CaCd2Br6 (#162) | DFT (r2SCAN) | compression modulus: 34 GPa
Th2TcMn3 (#166) | DFT (r2SCAN) | enthalpy of formation: -0.1 eV atom⁻¹
Cs2AuBi (P42/m) | hybrid DFT (HSE06) | calculated bandgap energy: 1.3 eV
GeNb2O7 (#2) | r2SCAN+rVV10 | enthalpy of formation: -2.6 eV atom⁻¹